formula, case, theory, remark, shortest Mo–Mo bond length [angstrom], largest bond length d(Mo–Mo) [angstrom], length of the Mo-Sn bond to the adsorbed species [angstrom]
bare Mo(110), "surface Mo atom (bonded to 10 Mo, and to Sn of the adsorbate; level with the adsorbate-free surface's top heavy atom) beside reacted Sn(NMe2)4 (split into C4H12N2Sn (on Mo) and 2 × C2H6N (on Mo)), coverage 0.89 per nm²", r2SCAN+rVV10, other products may be lower, 2.66, 3.23, 2.67